Calculated properties

PET-OMat-S+D3(BJ) (machine-learned potential) gives rhombohedral CaBaPCl (space group R3m) an average volume per atom of 29.5 Å^3/atom.
DFT (r2SCAN) gives orthorhombic In3SbSeS (space group Cmcm) an average volume per atom of 25.4 Å^3/atom.
DFT-PBEsol predicts that AlB2-type hafnium diboride (+2% [1-100] uniaxial strain) has a lowest optical-branch frequency at the BZ center (negative for an imaginary mode) of 437.0 cm^-1.
SG4 predicts that gallium arsenide (+3.6% [111] uniaxial strain) has a lowest optical-branch frequency at the BZ center (negative for an imaginary mode) of 248.4 cm^-1.
SCAN gives tetragonal VMoSi (space group P4/nmm) a density of electronic states g(E) within roughly 0.2 eV on either side of the Fermi level of 0.600 states/eV per atom.
SCAN+rVV10 gives triclinic InTlCl4Br2 (space group P1) a calculated band-gap energy of 2.27 eV.
DFT-PBEsol predicts that FrIBrCl (space group R3m) has an average ε∞ of 3.806, a directionally averaged long-wavelength refractive index of 1.951 and a birefringence (ne − no) of 0.538.
DFT-PBEsol predicts that hexagonal TaZrP (space group P-62m) (remark: without LO-TO splitting) has a top zone-centre optical mode of 420 cm^-1.
PET-OMat-S (machine-learned potential) gives TiIrCoGe (space group I-4m2) (+1% uniaxial strain along [001]) a lowest optical-branch frequency at the BZ center (negative for an imaginary mode) of 125.4 cm^-1.
hybrid DFT (HSE06) predicts that Mg5Y (space group P4/mmm) has a heat of formation of -0.05 eV/atom.
DFT-PBEsol gives orthorhombic Mg2BaO3 (space group Immm) a Debye temperature derived from elastic moduli of 515.8 K.
rev-vdW-DF2 predicts that tetragonal CuIr (space group I41/amd) has a lowest optical-branch frequency at the BZ center (negative for an imaginary mode) of 127.1 cm^-1.
hybrid DFT (HSE06) gives CuGa2AsS2 (space group I-4m2) a calculated band-gap energy of 1.14 eV.
PET-OMAD-S (machine-learned potential) predicts that monoclinic Sn3Ga2La4Ge3 (space group C2) (remark: without LO-TO splitting) has a top zone-centre optical mode of 228 cm^-1.
SevenNet-l3i5 (machine-learned potential) predicts that rhombohedral MnCaF6 (space group R-3) (-4.5% [0001] uniaxial strain) has an elastic strain energy of 2.689 meV atom⁻¹ and a uniaxial stress σ (positive in tension) of -1.108 GPa.
DFT (r2SCAN) gives tetragonal ordered In0.2Ga0.8As (space group I-4) a heat of formation of -0.44 eV/atom.